DFT results

| formula | space group | case | method | density of states within about 0.4 eV of the Fermi energy [states/eV per atom] |
|---|---|---|---|---|
| BaAg5 intermetallic | #191 | biaxially strained by -0.8% in the (0001) plane | PBEsol | 0.441 |